Compound	Case	Theory	Remark	Result
5-layer stack of WSe2 in AbA BcB CbC AcA CaC stacking	site order: bottom to top, uppercase = anion	rev-vdW-DF2 with spin-orbit coupling	not checked against measurements	zone-center VBM energy with the top-side vacuum level set to zero -4.998 eV; layer-resolved VBM weight (layer 1, numbered bottom to top) 6 %; layer-resolved VBM weight (layer 2, numbered bottom to top) 33 %; layer-resolved VBM weight (layer 3, numbered bottom to top) 40 %; layer-resolved VBM weight (layer 4, numbered bottom to top) 18 %; layer-resolved VBM weight (layer 5, numbered bottom to top) 3 %
vertical heterostructure of anti-aligned MoS2 (bottom, AbA) and WS2 (top, BaB) monolayers	anion positions in capital letters, lowest plane first, strained to remove the lattice mismatch	LDA	not checked against measurements	valence band maximum with respect to the top-surface vacuum level -5.558 eV; conduction band minimum relative to the top vacuum level -4.341 eV
a parallel bilayer of MoSi2N4 in AbBcBbA BcCaCcB stacking	sites lettered from the bottom, anions in capitals	HSE06 on r2SCAN+rVV10 geometries	not checked against measurements	zone-center VBM energy with the top-side vacuum level set to zero -5.738 eV; layer-resolved VBM weight (layer 1, numbered bottom to top) 91 %; layer-resolved VBM weight (layer 2, numbered bottom to top) 9 %; CBM energy at the K point referenced to the top-surface vacuum level -3.491 eV; contribution of layer 1 from the bottom to the conduction band minimum 0.00 %; contribution of layer 2 from the bottom to the conduction band minimum 100 %
a 4-layer stack of MoS2 in AbA BcB CaC AbA stacking	sites lettered from the bottom, anions in capitals	HSE06 on r2SCAN+rVV10 geometries	not checked against measurements	zone-center VBM energy with the top-side vacuum level set to zero -5.841 eV; layer-resolved VBM weight (layer 1, numbered bottom to top) 5 %; layer-resolved VBM weight (layer 2, numbered bottom to top) 30 %; layer-resolved VBM weight (layer 3, numbered bottom to top) 48 %; layer-resolved VBM weight (layer 4, numbered bottom to top) 17 %; CBM energy at the K point referenced to the top-surface vacuum level -4.363 eV
a parallel bilayer of WS2 in AbA BcB stacking	at +2% biaxial strain, sites lettered from the bottom, anions in capitals	rev-vdW-DF2	not checked against measurements	valence band maximum with respect to the top-surface vacuum level -5.461 eV; conduction band minimum relative to the top vacuum level -4.472 eV
3-layer stack of GaSe in AbbA BaaB AbbA stacking	site order: bottom to top, uppercase = anion	rev-vdW-DF2 with spin-orbit coupling	not checked against measurements	highest valence-band energy minus the top-side vacuum energy, at 0.11 of the way from the Γ point to the K point -5.506 eV; layer-resolved VBM weight (layer 1, numbered bottom to top) 26 %; layer-resolved VBM weight (layer 2, numbered bottom to top) 48 %; layer-resolved VBM weight (layer 3, numbered bottom to top) 26 %; zone-center conduction-band minimum (CBM) measured from the upper-surface vacuum level -4.359 eV; contribution of layer 1 from the bottom to the conduction band minimum 31 %
4-layer stack of H-MoTe2 in AbA CaC BcB CbC stacking	site order: bottom to top, uppercase = anion	optB86b-vdW	not checked against measurements	valence band maximum with respect to the top-surface vacuum level -4.915 eV; conduction band minimum relative to the top vacuum level -4.085 eV
5-layer stack of GaS in AbbA CaaC AbbA CaaC AbbA stacking	site order: bottom to top, uppercase = anion	LDA	not checked against measurements	valence band maximum with respect to the top-surface vacuum level -5.760 eV; conduction band minimum relative to the top vacuum level -4.203 eV
monolayer In2Se3 with the α-In2Se3-type structure	relaxed from a polar start, fourfold metal below and sixfold above	r2SCAN+rVV10	not checked against measurements; another form is lower than the polar one	E_VBM − E_vac(top) at 0.30 of the way from Γ to M -6.708 eV; zone-center conduction-band minimum (CBM) measured from the upper-surface vacuum level -5.505 eV
parallel bilayer of WSi2N4 on MoSi2N4 in AbBcBbA BcCaCcB stacking	anion positions in capital letters, lowest plane first, strained to remove the lattice mismatch	LDA	not checked against measurements	valence band maximum with respect to the top-surface vacuum level -5.333 eV; conduction band minimum relative to the top vacuum level -3.688 eV
an antiparallel bilayer of HfS2 in AbC AcB stacking	at -2% biaxial strain, sites lettered from the bottom, anions in capitals	LDA	not checked against measurements	valence band maximum with respect to the top-surface vacuum level -6.118 eV; conduction band minimum relative to the top vacuum level -5.545 eV
3-layer stack of BN in Ab Ca Ac stacking	site order: bottom to top, uppercase = anion	rev-vdW-DF2 with spin-orbit coupling	not checked against measurements	highest valence-band energy minus the top-side vacuum energy, at 0.95 of the way from the Γ point to the K point -6.038 eV; layer-resolved VBM weight (layer 1, numbered bottom to top) 1 %; layer-resolved VBM weight (layer 2, numbered bottom to top) 38 %; layer-resolved VBM weight (layer 3, numbered bottom to top) 61 %; conduction band minimum at M relative to the top vacuum level -1.701 eV; contribution of layer 1 from the bottom to the conduction band minimum 30 %
monolayer H-MoTe2 on a polar monolayer of α-In2Se3	2×2 on √3×√3 cells, rotated by 30°, the polar layer strained to fit, the polar layer's dipole towards H-MoTe2, which lies on its fourfold side	HSE06 on r2SCAN+rVV10 geometries	not checked against measurements	valence band maximum relative to the vacuum above (at K in the supercell's folded zone) -5.212 eV; layer-resolved VBM weight (layer 1, numbered bottom to top) 0.00 %; layer-resolved VBM weight (layer 2, numbered bottom to top) 100 %; CBM energy vs. upper vacuum level (supercell Γ point) -4.004 eV; contribution of layer 1 from the bottom to the conduction band minimum 92 %; contribution of layer 2 from the bottom to the conduction band minimum 8 %
antiparallel-stacked PtS2 bilayer in the AbC AcB configuration	biaxial strain of -4%, stacking sequence read from the bottom up, capital letters denote anions	LDA	not checked against measurements	valence band maximum with respect to the top-surface vacuum level -5.844 eV; conduction band minimum relative to the top vacuum level -4.889 eV
van der Waals heterostructure of monolayer WSe2 on polar monolayer Ga2Se3 (α-In2Se3 structure)	2×2 on √3×√3 R30°, polar layer lattice-matched by strain and polarized toward WSe2, contact on its tetrahedral side	rev-vdW-DF2	not checked against measurements	valence band maximum with respect to the top-surface vacuum level -5.116 eV; conduction band minimum relative to the top vacuum level -4.088 eV
R-type MoSe2 homobilayer with AbA BcB stacking	0.5 GPa out-of-plane compression, bottom-to-top site notation, anions capitalized	rev-vdW-DF2 with spin-orbit coupling	not checked against measurements	zone-center VBM energy with the top-side vacuum level set to zero -5.319 eV; layer-resolved VBM weight (layer 1, numbered bottom to top) 47 %; layer-resolved VBM weight (layer 2, numbered bottom to top) 53 %; CBM energy at 0.56 of the distance from Γ to K, referenced to the top-surface vacuum level -4.212 eV; contribution of layer 1 from the bottom to the conduction band minimum 59 %; contribution of layer 2 from the bottom to the conduction band minimum 41 %
single-layer SnSe with the SnS-type structure	uniaxial strain ε = +4% (armchair), other in-plane axis fixed, optimized from a polar initial guess	PBEsol	not checked against measurements	valence band maximum with respect to the top-surface vacuum level -4.373 eV; conduction band minimum relative to the top vacuum level -3.601 eV
heterostructure of monolayer WS2 on polar monolayer CuInP2S6	2×2/1×1 stacking, polar layer strained to match, polarization pointing toward WS2 on its Cu side	HSE06 on r2SCAN+rVV10 geometries	not checked against measurements	valence band maximum relative to the vacuum above (at K in the supercell's folded zone) -6.127 eV; layer-resolved VBM weight (layer 1, numbered bottom to top) 0.00 %; layer-resolved VBM weight (layer 2, numbered bottom to top) 100 %; CBM energy vs. upper vacuum level (supercell Γ point) -4.268 eV; contribution of layer 1 from the bottom to the conduction band minimum 97 %; contribution of layer 2 from the bottom to the conduction band minimum 3 %
monolayer PtSe2 on monolayer HfSe2 in antiparallel AbC AcB stacking	anion positions in capital letters, lowest plane first, strained to remove the lattice mismatch	HSE06 on r2SCAN+rVV10 geometries	not checked against measurements	zone-center VBM energy with the top-side vacuum level set to zero -6.034 eV; layer-resolved VBM weight (layer 1, numbered bottom to top) 89 %; layer-resolved VBM weight (layer 2, numbered bottom to top) 11 %; conduction band minimum at M relative to the top vacuum level -4.892 eV; contribution of layer 1 from the bottom to the conduction band minimum 99 %; contribution of layer 2 from the bottom to the conduction band minimum 1 %
MoSe2/MoSe2/WSe2 trilayer (bottom to top) with AbA BaB AbA stacking	anion positions in capital letters, lowest plane first, strained to remove the lattice mismatch	r2SCAN+rVV10	not checked against measurements	zone-center VBM energy with the top-side vacuum level set to zero -5.222 eV; layer-resolved VBM weight (layer 1, numbered bottom to top) 14 %; layer-resolved VBM weight (layer 2, numbered bottom to top) 54 %; layer-resolved VBM weight (layer 3, numbered bottom to top) 33 %; CBM energy at 0.53 of the distance from Γ to K, referenced to the top-surface vacuum level -4.024 eV; contribution of layer 1 from the bottom to the conduction band minimum 38 %
AbA-CbC-stacked bilayer of Janus WSSe (S-W-Se, bottom to top) on MoSe2	anion positions in capital letters, lowest plane first, strained to remove the lattice mismatch	rev-vdW-DF2 with spin-orbit coupling	not checked against measurements	valence band maximum at the K point with respect to the top-surface vacuum level -4.745 eV; layer-resolved VBM weight (layer 1, numbered bottom to top) 100 %; layer-resolved VBM weight (layer 2, numbered bottom to top) 0.00 %; CBM energy at the K point referenced to the top-surface vacuum level -3.725 eV; contribution of layer 1 from the bottom to the conduction band minimum 0.00 %; contribution of layer 2 from the bottom to the conduction band minimum 100 %
single-layer SnTe with the SnS-type structure	zigzag strain: -2%, armchair axis: fixed, ions relaxed, initial structure: polar	r2SCAN+rVV10	not checked against measurements	valence band maximum relative to the vacuum above (at 0.80 of the way from Γ to X) -3.986 eV; CBM energy at 0.83 of the distance from Γ to Y, referenced to the top-surface vacuum level -3.365 eV
monolayer InSe on a polar monolayer of α-In2Se3	1×1 on 1×1 cells, the polar layer strained to fit, the polar layer's dipole away from InSe, which lies on its sixfold side	rev-vdW-DF2 with spin-orbit coupling	not checked against measurements	highest valence-band energy minus the top-side vacuum energy, at 0.27 of the way from the Γ point to the K point -5.931 eV; layer-resolved VBM weight (layer 1, numbered bottom to top) 25 %; layer-resolved VBM weight (layer 2, numbered bottom to top) 75 %; zone-center conduction-band minimum (CBM) measured from the upper-surface vacuum level -5.475 eV; contribution of layer 1 from the bottom to the conduction band minimum 78 %; contribution of layer 2 from the bottom to the conduction band minimum 22 %
heterostructure of monolayer WS2 on polar monolayer CuGaP2Se6	2×2-on-1×1 interface, polar layer strained to the common lattice, with both its dipole and its Cu side facing away from WS2	r2SCAN+rVV10	not checked against measurements	valence band maximum relative to the vacuum above (at 0.07 of the way from Γ to M in the supercell's folded zone) -5.919 eV; layer-resolved VBM weight (layer 1, numbered bottom to top) 7 %; layer-resolved VBM weight (layer 2, numbered bottom to top) 93 %; CBM energy vs. upper vacuum level (supercell Γ point) -4.758 eV; contribution of layer 1 from the bottom to the conduction band minimum 97 %; contribution of layer 2 from the bottom to the conduction band minimum 3 %